Simulation summary

With SevenNet-l3i5 (machine-learned potential), we obtain for Hf3Nb4C3N4 [Cm] a lowest q = 0 optical phonon frequency ν_opt (minus sign if imaginary) of 82.62 cm^-1.
Calculations on Fe2BSb [P21] with DFT (r2SCAN) yield a calculated Eg of 0.00 eV.
Calculations on GeAs2S2Te2 [Imm2] with DFT (r2SCAN) yield an average volume per atom of 25.3 Å³ per atom.
With SCAN, we obtain for ZrTiSe4 [P-4m2] a calculated Eg of 0.24 eV.